Calculated properties

formula; space group; case; method; mean Mo 3d5/2 binding energy with a core hole [eV]; range of the Mo 3d5/2 binding energies over the sites [eV]
Fe3 Lu2 Mo1; R-3m, No. 166; element: Mo; r²SCAN, with a core hole; 226.86; 0.00